According to HSE06 hybrid DFT, the point defect Nb_i⁰ in Nb6Ta2AsP7 (Pm) (32-atom simulation cell) has a theoretical energy of the lowest unoccupied state relative to the highest occupied state of 0.000 eV.

According to HSE06 hybrid DFT, the point defect F_i⁰ in Si7CGe6 (R3) (28-atom simulation cell) has a theoretical energy of the lowest unoccupied state relative to the highest occupied state of 0.000 eV.

At the M08-SO level, the point defect Sb_Se (next to 1 As and 1 Se) in As2Se5 (Fdd2) (1/20 substitution) shows a theoretical energy of the lowest unoccupied state relative to the highest occupied state of 3.006 eV.

At the rVV10 level, a neutral O interstitial in TiSn2PtSe8 (P3m1) (36-atom cell) shows a theoretical energy of the lowest unoccupied state relative to the highest occupied state of 0.000 eV.

At the HSE06+D3(BJ) level, Bi substituting for Se (site 4 of 4) in In3GaTe2Se2 (P3m1) (1 in 12) (remark: doubtful: the moment doesn't fit the electron count, so bands are partly filled on this k-mesh) shows a theoretical energy of the lowest unoccupied state relative to the highest occupied state of 0.000 eV, a total spin moment m_s of the cell of 0.591 μ_B and a maximum local spin moment of 0.130 μ_B.

According to DFT-LDA, the point defect Si_i⁰ in HfSiS (P4/nmm) (24-atom simulation cell) has a theoretical energy of the lowest unoccupied state relative to the highest occupied state of 0.000 eV.

According to rVV10, the point defect N_O in ZrLaSbO6 (P312) (dopant: N, 16.7%) has a theoretical energy of the lowest unoccupied state relative to the highest occupied state of 0.811 eV.

According to r2SCAN+rVV10, Bi6O3GeS5 (Cm) (far pair) (remark: doubtful: the moment doesn't fit the electron count, so bands are partly filled on this k-mesh) has a theoretical energy of the lowest unoccupied state relative to the highest occupied state of 0.000 eV.

At the DD-PBE0 level, the point defect Ru_W in WO3 (P-421m) (1/8 substitution) shows a theoretical energy of the lowest unoccupied state relative to the highest occupied state of 1.145 eV, a total spin moment m_s of the cell of 2 μ_B and a maximum local spin moment of 0.903 μ_B.

According to AM05, the point defect Va_N⁰ (site 3 of 4) in Sc5YN6 (P4/mmm) (48-atom simulation cell) has a theoretical energy of the lowest unoccupied state relative to the highest occupied state of 0.000 eV.

At the DD-RSH-CAM level, the point defect N_O (4-fold site) in LaBa2SbO6 (C2/m) (1/24 substitution) shows a theoretical energy of the lowest unoccupied state relative to the highest occupied state of 3.993 eV, a total spin moment m_s of the cell of 1 μ_B and a maximum local spin moment of 0.743 μ_B.

According to HSE06 hybrid DFT, a neutral Se-on-Sn antisite in Pb2SnSeTe2 (P3m1) (24-atom cell) has a theoretical energy of the lowest unoccupied state relative to the highest occupied state of 0.171 eV, a total spin moment m_s of the cell of 2 μ_B and a maximum local spin moment of 0.641 μ_B.

According to DD-PBE0, Ir substituting for Si in SrSiO3 (Pm-3m) (1 in 8) (remark: doubtful: the run may have ended in a false, metastable or unconverged electronic or spin state) has a theoretical energy of the lowest unoccupied state relative to the highest occupied state of 2.223 eV.

According to HSE06 hybrid DFT, the point defect Cs_K in FeKFCl2 (P4/mmm) (1/6 substitution) has a theoretical energy of the lowest unoccupied state relative to the highest occupied state of 4.044 eV, a total spin moment m_s of the cell of 0.000 μ_B and a maximum local spin moment of 3.515 μ_B.

At the DFT (PBEsol) level, the point defect Mn_Ta in Ta2O5 (Pmmn) (dopant: Mn, 12.5%) shows a theoretical energy of the lowest unoccupied state relative to the highest occupied state of 0.000 eV.

At the DFT (PBEsol) level, BeSr2P2 (Cmc21) shows a theoretical energy of the lowest unoccupied state relative to the highest occupied state of 0.000 eV.

According to HSE06 hybrid DFT, the point defect Te_i⁰ in TiTe (I41md) (36-atom simulation cell) has a theoretical energy of the lowest unoccupied state relative to the highest occupied state of 0.077 eV.

According to r2SCAN meta-GGA, the point defect Te_Be in orthorhombic BeSiN2 (1/8 substitution) has a theoretical energy of the lowest unoccupied state relative to the highest occupied state of 1.458 eV.

According to HSE06 hybrid DFT, V substituting for Si in AgCuCdSiTe4 (I-4) (1 in 5) has a theoretical energy of the lowest unoccupied state relative to the highest occupied state of 0.981 eV, a total spin moment m_s of the cell of 1 μ_B and a maximum local spin moment of 1.813 μ_B.

At the r2SCAN meta-GGA level, the point defect Ge_Sb in Mn2SrSb2 (P-3m1) (1/12 substitution) shows a theoretical energy of the lowest unoccupied state relative to the highest occupied state of 0.000 eV and a theoretical largest spacing between adjacent energy levels near the Fermi level of 0.217 eV.

According to HSE06 hybrid DFT, the point defect Sb_Te (4-fold site) in SnTl2Te5 (Fmmm) (1/20 substitution) (remark: doubtful: the moment doesn't fit the electron count, so bands are partly filled on this k-mesh) has a theoretical energy of the lowest unoccupied state relative to the highest occupied state of 0.000 eV, a total spin moment m_s of the cell of 0.521 μ_B and a maximum local spin moment of 0.220 μ_B.

At the HSE06 hybrid DFT level, the point defect P_As (site 1 of 3) in In8N3As5 (Pmm2) (1/10 substitution) shows a theoretical energy of the lowest unoccupied state relative to the highest occupied state of 0.000 eV.

According to HSE06 hybrid DFT, the point defect Al_B in bandylite (H4CuBO4Cl) (1/4 substitution) has a theoretical energy of the lowest unoccupied state relative to the highest occupied state of 3.670 eV, a total spin moment m_s of the cell of 4 μ_B and a maximum local spin moment of 0.805 μ_B.

At the HSE06 hybrid DFT level, the point defect Sc_i⁰ in RuScBa2O6 (Fm-3m) (30-atom simulation cell) (remark: not the ground state) shows a theoretical energy of the lowest unoccupied state relative to the highest occupied state of 0.923 eV, a total spin moment m_s of the cell of 6 μ_B and a maximum local spin moment of 2.069 μ_B.

According to HSE06 hybrid DFT, the point defect P_Al⁰ (site 4 of 5) in Al5InP3Sb3 (P3m1) (48-atom simulation cell) has a theoretical energy of the lowest unoccupied state relative to the highest occupied state of 0.000 eV.

According to r2SCAN meta-GGA, PbHgNaSb (F-43m) has a theoretical energy of the lowest unoccupied state relative to the highest occupied state of 0.139 eV.

At the HSE06 hybrid DFT level, the point defect Kr_i⁰ in InKH (R-3m) (24-atom simulation cell) shows a theoretical energy of the lowest unoccupied state relative to the highest occupied state of 0.000 eV.

At the r2SCAN meta-GGA level, the point defect Pb_Al (site 2 of 5) in Al5GaAs4Sb2 (P3m1) (1/20 substitution) (remark: doubtful: the moment doesn't fit the electron count, so bands are partly filled on this k-mesh) shows a theoretical energy of the lowest unoccupied state relative to the highest occupied state of 0.000 eV.

According to r2SCAN+rVV10, the point defect Pb_Sb (site 3 of 4) in Ge2Sb4SeTe7 (Pm) (1/8 substitution) has a theoretical energy of the lowest unoccupied state relative to the highest occupied state of 0.000 eV.

According to HSE06 hybrid DFT, a 2D sheet of SnZrTeS3 has a theoretical energy of the lowest unoccupied state relative to the highest occupied state of 0.000 eV.

According to AM05, the point defect Va_Ga⁰ (site 2 of 5) in AlGa5InAs7 (R3m) (42-atom simulation cell) has a theoretical energy of the lowest unoccupied state relative to the highest occupied state of 0.000 eV.

At the HSE06 hybrid DFT level, the point defect Sb_S in ZnMgS2 (P-4m2) (1/16 substitution) shows a theoretical energy of the lowest unoccupied state relative to the highest occupied state of 1.242 eV, a total spin moment m_s of the cell of 1 μ_B and a maximum local spin moment of 0.313 μ_B.